When SiO2/Rh(111) interface with fcc Rh and a thin melt-quenched SiO2 layer (layer of 39 atoms per nm², mean of 2 samples, 100 Å² surface cell) is calculated with DFT-r2SCAN (remark: a learned potential made the layer), the mean length of the Rh–O bonds joining the added atoms to the substrate is 2.20 angstrom and the mean length of the Rh–Si bonds joining the added atoms to the substrate is 2.69 angstrom.
We ran DFT-r2SCAN on face-centered cubic Rh(110) with one adsorbed O atom in each surface cell (123 Å² surface cell) and found that its mean length of the Rh–O bonds joining the added atoms to the substrate is 1.86 angstrom.